crystal; case; theory; remark; stretched Si-I bond length in the TS geometry (bond breaking) [Å]; imaginary frequency of the transition state (magnitude, rigid slab) [cm-1]; net adsorbate charge at the transition state from Bader analysis [e]; ΔZPE‡ (forward) [eV]
the reaction SiI3N(C(CH3)(NCH(CH3)2))(CH(CH3)2)* → SiI2N(C(CH3)(NCH(CH3)2))(CH(CH3)2)* + I* on Ni/Si-terminated NiSi(010) (axes b < a < c); -; rev-vdW-DF2; the surface itself rearranges; 2.71; 49; -0.50; -0.03
SiH2I2* ⟶ SiH2I* + I* on a 5.1 nm⁻² F-precovered, Si-terminated IrSi(011) surface (b < a < c); 1.57 nm² of surface per periodic cell; rev-vdW-DF2; -; 2.75; 139; 0.56; -0.01